Calculated properties

[r2SCAN] Bi2Ir2O7 in P21: enthalpy of formation = -1.0 eV per atom
[r2SCAN] BaSr3Ti4O12 in I4mm: enthalpy of formation = -3.4 eV per atom
[rev-vdW-DF2] palladium dioxide in Pnma, #62: enthalpy of formation = -0.5 eV per atom
[r2SCAN] Si3C4 in Pna21, #33: enthalpy of formation = 0.9 eV per atom
[r2SCAN+U] Bi3Fe2GaO9 in Cc, #9: enthalpy of formation = -1.6 eV per atom
[rev-vdW-DF2] Tl3TaS2 in R3m, #160: enthalpy of formation = -0.6 eV per atom
[HSE06] Ba2LuTaS6 in P21/c, #14: enthalpy of formation = -1.9 eV per atom
[r2SCAN] columbite-type zinc metavanadate: enthalpy of formation = -2.3 eV per atom
[HSE06] Rb2Hg2Cd4Te7 in P42nm: enthalpy of formation = -0.6 eV per atom
[r2SCAN] Ba3FeMoTcO9 in P4mm, #99: enthalpy of formation = -2.5 eV per atom
[HSE06] K2BaS2 in P-3m1, #164: enthalpy of formation = -1.6 eV per atom
[r2SCAN] AlBPN in R3m, #160: enthalpy of formation = -0.9 eV per atom
[r2SCAN+U] YBiNi2O7 in Imma, #74: enthalpy of formation = -1.6 eV per atom
[r2SCAN+rVV10] Li4BaSe3 in R-3m: enthalpy of formation = -1.6 eV per atom
[r2SCAN] MgSnTeO6 in P42nm, #102: enthalpy of formation = -1.8 eV per atom
[r2SCAN] Sc2SbBr2 in P-3m1, #164: enthalpy of formation = -1.5 eV per atom
[r2SCAN+U] CaCuO2 in C2/m: enthalpy of formation = -2.0 eV per atom
[r2SCAN] AuCd2Zn in Fm-3m, #225: enthalpy of formation = 0.0 eV per atom
[r2SCAN+rVV10] As2TeS2 in C2, #5: enthalpy of formation = -0.1 eV per atom
[r2SCAN] Na2BaMo2O8 in C2/c, #15: enthalpy of formation = -2.4 eV per atom
[PBEsol] Pd2PoTe in P-6m2, #187: enthalpy of formation = -0.3 eV per atom
[r2SCAN] ordered Ta0.5Nb0.5C in P63/mmc, #194: enthalpy of formation = -0.7 eV per atom
[r2SCAN] TiNb2O3 in P4/mmm, #123: enthalpy of formation = -2.4 eV per atom
[PBEsol] MgGa4Al3 in P4/mmm, #123: enthalpy of formation = 0.0 eV per atom
[r2SCAN] Sr3Mg2CdZn3Sb6 in P31m, #157: enthalpy of formation = -0.7 eV per atom
[r2SCAN+rVV10] rock-salt cadmium(II) oxide: enthalpy of formation = -1.3 eV per atom; vs lab value: formation enthalpy = -254.6 kJ/mol (cubic, 293 K)
[r2SCAN] K6MgCl8 in I4/mmm: enthalpy of formation = -2.2 eV per atom
[r2SCAN] Ba4Mn2O7 in Cmce, #64: enthalpy of formation = -2.7 eV per atom
[HSE06] Be2Nb2O7 in P-1, #2: enthalpy of formation = -2.8 eV per atom
[rev-vdW-DF2] CuTe5 in C2/m, #12: enthalpy of formation = 0.0 eV per atom
[r2SCAN] Be2Si2As3P in C2, #5: enthalpy of formation = -0.3 eV per atom
[r2SCAN] PdAuAl2 in Fm-3m: enthalpy of formation = -0.6 eV per atom